Calculated properties

| formula | space group | system | theory | result |
|---|---|---|---|---|
| LiAuH₂ | No. 166 | uniaxial ε_[112̄0] = -3%, ε_⊥ = 0 | hybrid DFT (HSE06) | average nearest-neighbor distance ⟨d_NN⟩ 1.729 Å; minimum first-shell distance around H 1.646 Å; longest H bond length in the first coordination shell 1.646 Å |
| K₂C₄N₄IBr | No. 12 | - | PET-OMAD-S (machine-learned potential) | mean atomic volume 25.2 Å3/atom |